* TaMoN [P4/nmm], Se(N) defect, 1 in 8: DFT-LDA density of states within about 0.4 eV of the Fermi level 0.294 states/eV per atom
* perovskite CsCaH3 [Pm-3m], neutral Li interstitial, 40-atom cell, from the pure elements: DFT (PBEsol) (remark: doubtful) formation energy 0.93 eV
* TiAg2Cu3Al4(010) surface [Cm], 8.3 Å film: optPBE-vdW density of states within about 0.2 eV of the Fermi level 0.509 states/eV per atom
* HfVS2Se2 [Pm]: HISS calculated band gap 0.00 eV
* Ag3GaBi3S8 [R-3m], Ag(S)^{0} defect (6-fold site), 30-atom cell: hybrid DFT (HSE06) density of states within about 0.4 eV of the Fermi level 0.181 states/eV per atom
* VRu4Ge3 [I4/mmm]: DFT (r2SCAN) net magnetic moment 0.12 μB/atom
* Fe5Pd7(100) surface [C2/m], 19.8 Å film: r²SCAN+rVV10 calculated band gap 0.00 eV
* Ca2Y4AlGaO2 [I4/mmm]: SevenNet-0 (machine-learned potential) volume 21.2 Å³/atom
* La3Bi2Te(11-20) surface [P-3m1], 4.6 Å film: MACE-MPA-0 (machine-learned potential) surface energy 0.70 J/m2
* Pt5PdTe12 [C2/m], Va(Te)^{0} defect (site 3 of 4), 36-atom cell: r²SCAN-L density of states within about 0.4 eV of the Fermi level 0.391 states/eV per atom
* AgBiF5 [C2/c], Cu(Ag) defect, 1 in 4: WC density of states within about 0.4 eV of the Fermi level 0.257 states/eV per atom, net spin moment of the cell 0.079 μB, largest spin moment on one atom 0.016 μB
* Au2Ag3 [C2/m]: DFT (PBEsol) bulk modulus 140 GPa